DFT results

Cs2AuBr7 (cesium gold bromide) in I4/mmm by PET-OMAD-S+D3(BJ) (machine-learned potential) -> E_f -1.13 eV/atom
V3Fe2 in P4/mmm by DFT (r2SCAN) (remark: doubtful) -> E_f -0.07 eV/atom
CaLu2O4 (calcium lutetium oxide) in Cmcm by DFT (r2SCAN) -> E_f -3.67 eV/atom
Bi3SbS2Se2Te2 in Pm by rev-vdW-DF2 -> E_f -0.34 eV/atom
Mg3Hf2ZrNi3 in Amm2 by DFT (r2SCAN) -> E_f -0.17 eV/atom
Ga2Se2Te in I41md by DFT-PBEsol -> E_f -0.47 eV/atom
In4AlGaAs2Sb4 in C222 by DFT (r2SCAN) -> E_f 0.01 eV/atom
Ti3Hf4CN6 in R3m by DFT (r2SCAN) -> E_f -1.79 eV/atom
intermetallic La8Ag6CuAu in I4/mmm by SOGGA (remark: doubtful: it includes the strain energy of another functional's geometry) -> E_f -0.22 eV/atom
intermetallic TiZnBi in I4/mmm by r2SCAN+SOC (remark: doubtful: it includes the strain energy of another functional's geometry) -> E_f -0.17 eV/atom
LiCrSe2 (lithium chromium selenide) in R-3m by OFR2 (remark: doubtful: it includes the strain energy of another functional's geometry) -> E_f -0.94 eV/atom
Zn3Sr3SiGe2 in R32 by DFT-PBEsol -> E_f -0.50 eV/atom